DFT results

At the r2SCAN on PBEsol geometries level, Ru randomly substituted for Zr in ZrN (space group Fm-3m, no. 225) (12.0 per 100 lattice sites, or 24% of the Zr sites) shows an electronic density of states at the Fermi energy, N(E_F) of 0.25 states/(eV atom).
According to PBEsol on rescaled r2SCAN geometries, a free-standing 1.34 nm diameter [100] nanowire of Ru2Al3 (space group I4/mmm) (32 atoms per repeat, as Al19Ru13) (remark: its moments gain little, and may vanish with more k-points) has an electronic density of states at the Fermi energy, N(E_F) of 0.489 states/(eV atom).